Q: What does r2SCAN+rVV10 give for the band of the antisymmetric N-C stretch of CH3 bonded to N (3 modes per cell) at the reacting site after the step O-H* + Hf(NMe2)4 → O-Hf(NMe2)3* + HNMe2 on β-Si3N4(0001) with 6.0 OH and 6.0 NH per nm² (1.5 nm² cell) (remark: the product may have lower forms)?
A: The mean length of the stretching bonds is 1.450 Å and the Cartesian force constant between the bond's two atoms (along the bond) is 20.6 eV/Å².